formula; symmetry; case; theory; remark; result
WAl5; No. 182; -; DFT-LDA; -; density of states within about 0.4 eV of the Fermi level 0.179 states/eV per atom
ordered NbReS1.5Se2.5; No. 156; -; WC; -; density of states within about 0.4 eV of the Fermi level 0.759 states/eV per atom
rocksalt VO; No. 225; +1.5% biaxial strain in the (110) plane; DFT (PBEsol); -; "density of states within about 0.4 eV of the Fermi level 0.656 states/eV per atom; largest spin moment on one atom 1.821 μB; energy relative to the unstrained cell 1.240 meV/atom; mean in-plane stress, positive in tension 1.503 GPa"
KCoF3; No. 123; -0.8% uniaxial strain along [110]; DFT (PBEsol); doubtful; density of states within about 0.4 eV of the Fermi level 0.653 states/eV per atom
PdRuNi2Ge2Si2; Pm; at 10 GPa; DFT (PBE); -; density of states within about 0.4 eV of the Fermi level 0.261 states/eV per atom
Li2La2GaSi2; No. 36; -; DFT (PBEsol); -; density of states within about 0.4 eV of the Fermi level 0.459 states/eV per atom
TiSnS2Se2; No. 8; -1.2% uniaxial strain along [100]; DFT (PBE); doubtful: the average over energy may be far from the value at the Fermi level itself, and can even change the other way; density of states within about 0.4 eV of the Fermi level 0.262 states/eV per atom
TiMo2SnSe8; No. 12; -1% uniaxial strain along [001]; DFT (PBE); -; density of states within about 0.4 eV of the Fermi level 0.498 states/eV per atom
MoS2; No. 11; -; DFT-LDA; -; density of states within about 0.4 eV of the Fermi level 0.334 states/eV per atom
Pt7NiGeSi7; No. 6; +2.4% uniaxial strain along [010], other dimensions held; DFT (PBE); -; "density of states within about 0.4 eV of the Fermi level 0.283 states/eV per atom; energy relative to the unstrained cell 5.858 meV/atom; uniaxial stress, positive in tension 5.227 GPa"
RuCoNiGe6; No. 12; -; DFT (PBE); -; "density of states within about 0.4 eV of the Fermi level 0.484 states/eV per atom; energy relative to the Imm2 order 0.251 meV/atom"
NiAg11Sn3Sb; No. 6; -2% biaxial strain in the (100) plane; DFT (PBEsol); -; "density of states within about 0.4 eV of the Fermi level 0.317 states/eV per atom; energy relative to the unstrained cell 4.790 meV/atom; mean in-plane stress, positive in tension -2.210 GPa"
TiTaNb4N6; No. 156; +4.5% shear strain between [0001] and [1-100]; DFT (PBE); -; "density of states within about 0.4 eV of the Fermi level 0.288 states/eV per atom; energy relative to the unstrained cell 12.28 meV/atom; shear stress 8.053 GPa"
Ti2NbMoAl12; Pmmm; -0.5% biaxial strain in the (100) plane; DFT (PBEsol); -; "density of states within about 0.4 eV of the Fermi level 0.304 states/eV per atom; energy relative to the unstrained cell 0.698 meV/atom; mean in-plane stress, positive in tension -1.281 GPa"
TiW2NbS8; No. 156; -; DFT (PBE); -; density of states within about 0.4 eV of the Fermi level 0.292 states/eV per atom
Hf2Zr2Ti3N7; No. 160; -; r2SCAN+rVV10; -; density of states within about 0.4 eV of the Fermi level 0.335 states/eV per atom